First-principles data

We ran LDA on WMo3Te8 [P-6m2] (-3% uniaxial strain along [11-20]) and found that its computed smallest direct gap is 1.041 eV.
When Hf3SSe5 [P3m1] is calculated with PET-OMAD-S+D3(BJ) (machine-learned potential), the bulk modulus is 44 GPa.
When BePd [Pm-3m] (at the lattice parameters of BeCo) is calculated with r2SCAN, the density of states within about 0.2 eV of the Fermi level is 0.256 states/eV per atom and the mean Fermi velocity is 7.111 10⁵ m/s.
We ran PBE+D3(BJ) on ordered Cd0.5Hg0.5Br2 [P-4m2] and found that its density is 5.289 g/cm³, its mean distance to the nearest neighbour is 2.649 Å, its lattice constant a is 4.174 Å, its lattice constant c is 11.40 Å and its mean distance from the Br site to its 2 nearest neighbours is 2.649 Å.
We ran TPSS on RuNbO4 [Cmmm] (remark: doubtful: it includes the strain energy of another functional's geometry) and found that its formation energy is -1.71 eV/atom.
When ordered Hf0.5Ti0.5N [P4/mmm] is calculated with WC, the density of states within about 0.2 eV of the Fermi level is 0.401 states/eV per atom and the mean Fermi velocity is 7.465 10⁵ m/s.
When YSeH [P-6m2] is calculated with revPBE, the hole mass (harmonic mean over directions) is 0.226 m_e.
When YInN2 [P3m1] is calculated with PBE (remark: doubtful), the hole mass (harmonic mean over directions) is 2.136 m_e.
When PbRuO3Se [Amm2] (at the lattice parameters of PbRuO3S) is calculated with PBEsol, the density of states within about 0.2 eV of the Fermi level is 0.727 states/eV per atom, the spin polarisation near the Fermi level is -6.11 % and the largest spin moment on one atom is 0.668 μB.
When TiNbO4 [Pca2_1] is calculated with r2SCAN, the largest spin moment on one atom is 0.497 μB.
We ran r2SCAN on ordered PbZr0.5Ti0.5O3 [P4mm] and found that its lattice constant a is 4.011 Å, its lattice constant c is 8.492 Å, its density is 7.894 g/cm³, its mean distance to the nearest neighbour is 2.070 Å, its shortest distance from O to its first shell of neighbours is 1.774 Å and its longest distance from O to its first shell of neighbours is 2.235 Å.
We ran PBEsol on NbWCN [P3m1] (+2.25% biaxial strain in (0001), no Poisson relaxation) and found that its computed band gap is 0.00 eV.
We ran PBEsol on ordered TiSi0.5Sn0.5 [Pmmm] (at the lattice parameters of Ti2SiGe) and found that its mean distance to the nearest neighbour is 2.615 Å and its mean distance from the Sn site to its 12 nearest neighbours is 2.774 Å.
We ran GFN1-xTB (tight binding) on zinc-blende BeSe [F-43m] and found that its volume is 17.0 Å³/atom.
We ran PET-OMat-S (machine-learned potential) on Al2SbBi [Pm] (Pm-type order, 44% pairs of dissimilar atoms) and found that its shear modulus (Hill average) is 25.35 GPa and its Young's modulus (Hill average) is 63.76 GPa.
We ran MACE-MPA-0+D3(BJ) (machine-learned potential) on ordered In0.875Al0.125N [Cm] and found that its bulk modulus is 130 GPa.